DFT results

Crystal	Symmetry	Case	measured	Theory	Remark	Result
tetragonal NiSiP2	P-4m2	-	-	PET-OMat-S (machine-learned potential)	-	G_H 30.38 GPa; polycrystalline Young's modulus (Hill) 83.15 GPa; c11 147.8 GPa; c12 57.60 GPa; c13 99.20 GPa; c33 168.7 GPa
Hf4RhCu	P4/mmm	-	-	HSE06 hybrid DFT	-	E_f -0.4 eV atom⁻¹
Ag2Al2STeSe2	C2	+1% biaxial strain in the (001) plane	-	r2SCAN meta-GGA	-	calculated E_g 1.8 eV
monoclinic Cu2CrInO4	C2/m	-	-	r2SCAN0	not the ground state	max. atomic spin moment m_s 2.934 Bohr magnetons
trigonal CdZn2O3	P31m	-	-	PET-OMAD-S (machine-learned potential)	-	average volume per atom 13 Å³ per atom
GaAl2As3	P3m1	-	-	DFT-LDA	-	E_f -0.4 eV atom⁻¹
tetragonal MoAu2Cu	P4/mmm	-	-	PET-OMat-S (machine-learned potential)	-	average volume per atom 16 Å³ per atom
orthorhombic GaAl2BP4	Pmm2	at 1.5 GPa	-	GFN1-xTB (tight binding)	-	average volume per atom 19 Å³ per atom
monoclinic Sr2ZnO2I2	C2/m	-	-	MACE-MPA-0 (machine-learned potential)	-	bulk modulus B_0 40 GPa
rhombohedral InAl4P2Sb3	R3m	-	-	DFT (PBEsol)	-	bulk modulus B_0 58 GPa
cubic MoRuNiAl	F-43m	on the lattice of TiRuNiAl	-	r2SCAN meta-GGA	-	mean nearest-neighbour (NN) spacing 2.580 Å; average distance from the Mo site to its 8 nearest neighbors 2.580 Å
monoclinic CrGaV2O8	C2/m	-	-	DFT (PBEsol)	without LO-TO splitting	maximum zone-center phonon frequency (no LO-TO splitting) 920 cm-1
α-WB	I41/amd	-	WB (β, Cmcm): resistivity = 86 μΩ cm; WB (β, orthorhombic Bf CrB-type, Cmcm): resistivity = 25 μΩ cm	DFT (PBEsol)	-	phonon contribution to the basal-plane electrical resistivity at 300 K 13.99 micro-ohm cm; c-axis ρ_e-ph at 300 K 19.02 micro-ohm cm; electron-phonon interaction constant lambda 0.455; electronic mean free path ℓ at 300 K 7.332 nm
orthorhombic Ca2Cu2Sn	Cmmm	-	-	WC	-	DOS within ~0.2 eV of E_F 0.485 states/eV per atom
trigonal Y3Ag2Al	P-3m1	-	-	DFT-LDA	-	average volume per atom 22 Å³ per atom
Mn3ZnC	Pm-3m	+2.4% biaxial strain in the (110) plane, other dimensions held	-	r2SCAN meta-GGA	-	mean nearest-neighbour (NN) spacing 2.172 Å; min. C–1NN distance 2.007 Å; distance from carbon to the furthest atom in its first coordination sphere 2.031 Å